DFT-r2SCAN run on one Cl atom replacing one O atom in amorphous In-Zn oxide (In:Zn atomic ratio 2:1), charge +1, as a chloride ion, with Cl bonded to In at 2.58 Å, In at 2.69 Å, In at 2.81 Å, In at 2.83 Å (remark: a learned potential made the glass) finished: harmonic frequency of the defect's highest localized mode with the host clamped = 271 cm⁻¹, Bader charge on that Cl atom = -0.69 e
DD-r2SCAN run on alpha-aluminum(III) oxide (space group R-3c, #167), N_O-V_O complex, μ_tot(q = +2) = 1 μB, μ_tot(q = +1) = 0 μB, q = +2 in a metastable atomic configuration (remark: such values missed their lab check) finished: structural relaxation energy of the q = +2 state from the atomic positions of the q = +1 state = 1.61 eV, Huang–Rhys factor for lattice relaxation after the charge-state change +1 → +2, evaluated in charge state +2 = 24, effective vibrational energy ħΩ of the charge +2 state along the +2/+1 configuration coordinate = 59 meV, structural relaxation energy of the q = +1 state from the atomic positions of the q = +2 state = 1.66 eV, Huang–Rhys factor for lattice relaxation after the charge-state change +2 → +1, evaluated in charge state +1 = 24, effective vibrational energy ħΩ of the charge +1 state along the +2/+1 configuration coordinate = 64 meV